Calculated properties

HISS run on SiO₂ on Si₀.₇₅Ge₀.₂₅(001) with the in-plane lattice parameter of the Si₀.₇₅Ge₀.₂₅ fixed to that of Si, Si dangling bond (backed by two Si and one Ge, a centre of the Pb family) with added S near the interface, 0.9 Å from interface 1 on the Si₀.₇₅Ge₀.₂₅ side (remark: one site in one model; the site was built around H, so may be tight; a lower structure may be missing; not checked against measurements) finished: binding energy (positive if bound) relative to a free S atom (charge 0 before and after) = 3.17 eV, binding energy (positive if bound) relative to a free S atom (charge -1 before and after) = 3.74 eV, binding energy (positive if bound) relative to a free S atom (Fermi level at mid-gap of Si0.75Ge0.25) = 3.43 eV, binding energy (positive if bound) relative to a free S atom (Fermi level at the CBM of Si0.75Ge0.25) = 3.74 eV